Calculated properties

α-cristobalite SiO2(101) surface with 4.9 single silanol groups per nm², band of the Hf-Cl stretch of Cl bonded to Hf (mixed with the bend of OH bonded to C and Hf; one mode per cell) at the reacting site after the step O-HfCl3* + glycol → O-HfCl2(OCH2CH2OH)* + HCl (earlier: HfCl4 binds at O-H and loses Cl as HCl), A_cell = 1.6 nm²; PBEsol (remark: not checked against measurements; another conformer than in r2SCAN+rVV10; the product may have lower forms; less sure, as it couples to atoms that were held); IR intensity per cell from the dynamic dipole normal to the surface 24 km/mol